vdW-DF2 predicts that Ag2NiCu2Al5 (Cm) has an average DOS within approximately ±0.2 eV of the Fermi level of 0.235 states/eV per atom.
DFT (LDA) predicts that HfN (P63/mmc) (started as P63/mmc) has an average DOS within approximately ±0.2 eV of the Fermi level of 0.265 states/eV per atom.
DFT-HSE06 gives SrCuSe2 (Cmcm) an average DOS within approximately ±0.2 eV of the Fermi level of 0.089 states/eV per atom.
DFT-r2SCAN predicts that In2AlSb3 (I4/mmm) (-3% axial strain in the [110] direction) has an average DOS within approximately ±0.2 eV of the Fermi level of 0.536 states/eV per atom, a strain energy per atom of 8.685 meV/atom and a σ (uniaxial, tension positive) of -3.792 GPa.
rev-vdW-DF2+SOC predicts that Mn6N (P-31m) has an average DOS within approximately ±0.2 eV of the Fermi level of 1.082 states/eV per atom.
DFT-HSE06 gives Mo4AlGeC2 (P-6m2) (lattice fixed to that of Nb4AlGeC2) an average DOS within approximately ±0.2 eV of the Fermi level of 0.443 states/eV per atom, a Hill shear modulus of 78.76 GPa, a VRH Young's modulus of 200.3 GPa, a stiffness matrix element C11 of 251.9 GPa, a stiffness matrix element C12 of 81.64 GPa and a stiffness matrix element C13 of 97.56 GPa.
DFT-PBEsol gives WTlF6 (R-3) an average DOS within approximately ±0.2 eV of the Fermi level of 1.978 states/eV per atom, a stiffness matrix element C11 of 1.74 GPa, a stiffness matrix element C12 of -0.81 GPa, a stiffness matrix element C13 of 0.84 GPa, a stiffness matrix element C33 of 3.74 GPa and a stiffness matrix element C44 of 0.29 GPa.
DFT-r2SCAN gives Fe3CoNi4 (P4/mmm) (on the lattice of Fe3CoPt4) an average DOS within approximately ±0.2 eV of the Fermi level of 0.924 states/eV per atom, a spin polarization P close to the Fermi level of -72.38 % and a highest spin moment of any atom of 3.160 μB.
DFT-r2SCAN gives MnB4 (Pnnm) (-0.75% uniaxial strain along [001]) an average DOS within approximately ±0.2 eV of the Fermi level of 0.128 states/eV per atom, a spin polarization P close to the Fermi level of 4.40 % and a highest spin moment of any atom of 0.734 μB.
mTASK predicts that Nb2Ir3Co3 (P-6m2) (lattice fixed to that of Mo2Ir3Co3) has an average DOS within approximately ±0.2 eV of the Fermi level of 0.784 states/eV per atom, a spin polarization P close to the Fermi level of -61.62 % and a highest spin moment of any atom of 1.692 μB.
DFT (LDA) predicts that β-WB (-0.8% axial strain in the [010] direction) has an average DOS within approximately ±0.2 eV of the Fermi level of 0.398 states/eV per atom and a mean carrier speed at the Fermi energy of 6.536 10⁵ m/s.
DFT (LDA) predicts that Hf3Ti3Ir2 (R32) has an average DOS within approximately ±0.2 eV of the Fermi level of 1.205 states/eV per atom.
SG4 predicts that YbAu3B2 (P6/mmm) has an average DOS within approximately ±0.2 eV of the Fermi level of 0.412 states/eV per atom.
DFT-HSE06 predicts that Ni7Ge (P-6m2) has an average DOS within approximately ±0.2 eV of the Fermi level of 0.261 states/eV per atom, a spin polarization P close to the Fermi level of -11.74 % and a highest spin moment of any atom of 1.020 μB.
HSE03 predicts that Fe6CAs2 (P-31m) (under an applied pressure of 10 GPa) has an average DOS within approximately ±0.2 eV of the Fermi level of 0.451 states/eV per atom, a spin polarization P close to the Fermi level of -34.99 % and a highest spin moment of any atom of 2.616 μB.
MS1 gives Hf3V (Cmcm) an average DOS within approximately ±0.2 eV of the Fermi level of 1.210 states/eV per atom.